{"compound": "parallel bilayer of PtS2 on GaS midway between AbbA BcA and AbbA CaB stacking", "system": "sites lettered from the bottom, anions in capitals, strained to a common lattice", "method": "rev-vdW-DF2", "remark": "not checked against measurements; sensitive to the choice of valence shells", "energy relative to AbbA BcA stacking [meV per unit cell]": 19.34, "interlayer spacing between the facing atomic planes [Å]": 3.110}